At the HSE06+D3(BJ) level, a two-dimensional crystal of HfSTe (Pm) (2 monolayers) shows a work function φ of 5.00 eV.
According to DFT (PBEsol), ordered AlGaSe$_{2}$Te$_{0.5}$S$_{0.5}$ (P1) (remark: doubtful) has an effective mass of electrons of 0.40 m_0.
According to PET-OMat-S (machine-learned potential), a neutral hafnium-on-zirconium antisite defect in ordered Hf$_{0.75}$Zr$_{0.25}$Sb$_{0.5}$As$_{0.5}$ (P3m1) (vs. pure elements, 32 atoms/cell) has a ΔE$_{f}$ of 0.41 eV.
At the DFT (r2SCAN) level, VNi (Cmmm) shows a density of states within about 0.4 eV of the Fermi energy of 0.900 states/eV per atom.
According to PET-MAD-S 1.6 (machine-learned potential), gallium on the germanium site (site 8 of 9) in CGe$_{9}$ (R3m) (1 out of 36) has an energy of substitution of -0.05 eV.
According to mBEEF, Cr3Si-type NiV$_{3}$ has a density of states within about 0.4 eV of the Fermi energy of 1.283 states/eV per atom.
According to DFT (PBEsol), a (311)-oriented AlY$_{3}$ surface (Pm$\bar{3}$m) (film thickness 8.5 Å) has a work function φ of 3.20 eV.
According to MS-PBEl, a (311) surface slab of Al$_{3}$Yb (≈8 Å thick, Al → Ga substitution at the outermost Al sites) has a density of states within about 0.2 eV of the Fermi energy of 0.454 states/eV per atom.